Computed values

Within rev-vdW-DF2, CHNH2* dissociation to CNH2* and H* on the Mo/N termination of β-Mo2N(001) (remark: not checked against measurements) is found to have a reaction energy with each species adsorbed separately of -0.59 eV. Within optB88-vdW//r2SCAN+rVV10, the reaction O-[C4H12NSi]* + Mo(NMe2)4 → O-Mo(NMe2)3* + [C4H12NSi]NMe2 (Mo(NMe2)4 = tetrakis(dimethylamido)molybdenum) at a full inhibitor layer of bis(dimethylamino)dimethylsilane (bound by SiMe2(NMe2)2 + H* → SiC4H12N* + C2H7N; 1.8 per nm²), less one molecule per cell, on amorphous Al2O3 surface bearing 7.2 OH groups per nm² (surface cell area 1.11 nm²) (remark: not checked against measurements; one patch of a glass that a learned potential made; the slab has a lower form) is found to have a reaction energy to the adsorbed products, relative to the separated reactants of 0.48 eV and a ΔE_rxn (separated reactants → separated products) of 0.58 eV. Within r2SCAN+rVV10//rev-vdW-DF2, CO* dissociation to C* and O* on the Ru(10-15) surface in the presence of preadsorbed oxygen (14.8 atoms/nm²) (supercell area of 1.35 nm²) (remark: not checked against measurements; the surface itself rearranges; the layer rearranges into a higher form than its reference, and a lower one may exist; the search may have missed a lower arrangement of the layer) is found to have a reaction energy with each species adsorbed separately of 2.58 eV. Within RPBE//rev-vdW-DF2, the reaction Ta(CH3)* → Ta* + CH3* on N-terminated ε-TaN(10-11) (remark: this method puts whole depositions too far uphill) is found to have a reaction energy with each species adsorbed separately of 0.63 eV. Within r2SCAN+rVV10, the reaction Hf(NMe2)4 → C8H23HfN4* + H* (by C-H scission; Hf(NMe2)4 = tetrakis(dimethylamido)hafnium) at a full inhibitor layer of p-toluidine (bound by toluidine → C7H8N* + ½ H2; 2.0 per nm²) on clean W(110) surface (surface cell area 1.48 nm²) (remark: not checked against measurements; the inhibitors move aside, over an unknown barrier) is found to have a reaction energy to the adsorbed products, relative to the separated reactants of 0.24 eV. Within RPBE//rev-vdW-DF2, the reaction N2H4* → NH2NH* + H* on Mo(110) precovered with 1.7 (CH3)3CN per nm² (1.75 nm² cell) (remark: not checked against measurements) is found to have a reaction energy with each species adsorbed separately of -1.21 eV. the reaction Zr(N(CH3)2)* → Zr* + N(CH3)2* on Si-terminated ZrSi2(021) (axes c < a < b) was studied in r2SCAN+rVV10//rev-vdW-DF2 (remark: this method puts whole depositions too far uphill), where its reaction energy with each species adsorbed separately equals 0.03 eV. CNH2* dissociation into NH2* and C* on Rh(111) was studied in optB88-vdW//rev-vdW-DF2 (remark: not checked against measurements), where its reaction energy with each species adsorbed separately equals 0.34 eV. Within optB88-vdW//rev-vdW-DF2, the decomposition of TiI2* into TiI* and I* over Si/Ti-terminated TiSi2(131) in the C54 phase (lattice constants ordered a < b < c) (remark: this method puts whole depositions too far uphill) is found to have a reaction energy with each species adsorbed separately of 0.64 eV. Within optB88-vdW//r2SCAN+rVV10, the reaction Ru(tmm)(CO)3 → Ru(tmm)(CO)2* + CO (Ru(tmm)(CO)3 = tricarbonyl(trimethylenemethane)ruthenium) at a full inhibitor layer of HCOOH (bound by HCOOH + OH* → CHO2* + H2O; 1.4 per nm²) on methylated amorphous SiO2 with 2.8 × 10¹⁴ Si-CH3/cm² and 1.4 × 10¹⁴ OH/cm² (SiOCH model) (surface cell area 1.45 nm²) (remark: not checked against measurements; one patch of a glass that a learned potential made; the slab may have a lower form) is found to have a reaction energy to the adsorbed products, relative to the separated reactants of 0.68 eV and a ΔE_rxn (separated reactants → separated products) of 0.99 eV. the reaction SiI2N(CH3)2* → N(CH3)2* + SiI2* on Si-terminated Mo3Si(110) was studied in rev-vdW-DF2 (remark: not checked against measurements), where its reaction energy with each species adsorbed separately equals 0.17 eV. Within r2SCAN+rVV10, the reaction hexyne → C6H9* + H* (by C-H scission, on the surface's metal atoms; hexyne = 3-hexyne) on bare TiN(100) surface (surface cell area 1.16 nm²) (remark: not checked against measurements) is found to have an E(adsorbed products) − E(separated reactants), with the surface annealed of -0.83 eV. Within optB88-vdW//rev-vdW-DF2, the reaction MoOCl4* + Si* → MoOCl3* + SiCl* on Mo/Si-terminated tetragonal MoSi2(110) (remark: this method puts whole depositions too far uphill) is found to have a reaction energy with each species adsorbed separately of -0.31 eV. The reaction SiH2Cl* → SiH2* + Cl* (decomposition of an adsorbed fragment; the group's Cl moves to a surface Si atom that is three or more bonds from its site, and its Si atom bonds to a surface Ge atom that is two bonds from its site) at the two atoms of one dimer (Si-SiH2Cl and Si-Cl) on otherwise clean Si0.5Ge0.5(001)-(2×1) coherently strained to Si (−2.0% strain) (2.36 nm² supercell) was studied in rev-vdW-DF2//r2SCAN+rVV10 (remark: not checked against measurements; one random arrangement of the alloy; the reference surface relaxed to a lower form), where its reaction energy for forming the product at the most favourable site found equals -0.17 eV. The reaction MoO2Cl* + H2 → MoHO2* + HCl on amorphous HfO2 with 6.7 OH per nm², carrying the product of O-H* + MoO2Cl2 → O-MoO2Cl* + HCl (1.19 nm² cell) was studied in optB88-vdW//r2SCAN+rVV10 (remark: not checked against measurements; one patch of a glass that a learned potential made), where its ΔE_rxn (separated reactants → separated products) equals 1.25 eV. AlH(CH3)2* + RhCl3* -> AlH(CH3)2Cl* + RhCl2* on Al/Rh-terminated RhAl (110) was studied in RPBE//rev-vdW-DF2 (remark: this method puts whole depositions too far uphill; a bond is so stretched that an adsorbate may be little more than its pieces), where its reaction energy with each species adsorbed separately equals -0.95 eV. the elementary step *SiClOC(CH3)(CHC(CH3)(O)) → *acac + *SiCl over RuSi(110) (CsCl-type, Ru/Si-terminated) (acac: acetylacetonate) was studied in rev-vdW-DF2 (remark: not checked against measurements), where its reaction energy with each species adsorbed separately equals 0.58 eV. The reaction HfCp2Cl2 → Hf(C5H5)2Cl* + Cl* (HfCp2Cl2 = dichlorobis(cyclopentadienyl)hafnium) on OH-covered Cu2O(100) (5.6 bridging OH per nm²), a model for native Cu oxide (surface cell area 1.43 nm²) was studied in HSE06-D3(BJ)//r2SCAN+rVV10 (remark: not checked against measurements), where its E(adsorbed products) − E(separated reactants), with the surface annealed equals -1.42 eV. Within rev-vdW-DF2, the reaction AlCpI2* → AlCpI* + I* on Al/Co-terminated CoAl(110) (remark: this method puts whole depositions too far uphill; a bond is so stretched that an adsorbate may be little more than its pieces; close to its periodic image, so may depend on the cell's size) is found to have a reaction energy with each species adsorbed separately of -0.01 eV. scission of surface-bound CH2NCH into surface-bound CH2 and HCN on the Hf/N termination of HfN(100) was studied in optB88-vdW//rev-vdW-DF2 (remark: not checked against measurements; the program warned about an electronic state), where its reaction energy with each species adsorbed separately equals -0.22 eV. The reaction MoCl5 → MoCl5* (between the inhibitors) at a full inhibitor layer of trimethoxy(propyl)silane (bound by Si(nPr)(OMe)3 → SiC6H15O3* + ½ H2; 1.8 per nm²) on clean Pt(111) surface (surface cell area 1.67 nm²) was studied in optB88-vdW//r2SCAN+rVV10 (remark: not checked against measurements; its electronic state is in doubt; the inhibitors move aside, over an unknown barrier), where its reaction energy to the adsorbed products, relative to the separated reactants equals -1.38 eV. Within r2SCAN+rVV10//rev-vdW-DF2, the reaction Ni(Me-amd)* + H* → Ni* + HMe-amd* on Al/Ni-terminated NiAl(110) (HMe-amd: N,N'-dimethylacetamidine, Me-amd: N,N'-dimethylacetamidinate) (remark: this method puts whole depositions too far uphill) is found to have a reaction energy with each species adsorbed separately of 0.64 eV. The reaction Ge-S + HF → Ge-F + H-S of one molecule with one Ge-S bond in amorphous GeS2 (at one 2.14 Å bond picked for a low product, with the attacked Ge bonded to 3 S, and the leaving S to 2 Ge at an angle of 100° to the bond) was studied in r2SCAN+rVV10 (remark: this method missed its lab check on reaction energies; a learned potential made the glass; the molecule splits at another bond first; the attacked bond doesn't fully break), where its reaction energy relative to the gas-phase molecule and the pristine glass (negative = exothermic) equals -0.84 eV. Within RPBE//rev-vdW-DF2, the reaction Ti(CH3CH(CH3)O)* + H* → Ti* + CH3CH(CH3)OH* on Al-terminated Al3Ti(110) (remark: this method puts whole depositions too far uphill) is found to have a reaction energy with each species adsorbed separately of 1.57 eV.